Within M05-2X, PbLa2I2 (space group R-3m, no. 166) (under biaxial strain of +1% in the (001) plane) is found to have a calculated bandgap energy of 2.81 eV.